Calculated properties

| Compound | System | Method | Phononic part of the thermal conductivity for heat flow along the crystallographic a axis [W/m·K] | κ_lat (b axis) [W/m·K] | c-axis lattice thermal conductivity [W/m·K] |
|---|---|---|---|---|---|
| HoAlO₃ perovskite | at 300 kelvin | DFT-r2SCAN | 9.9 | 13 | 12 |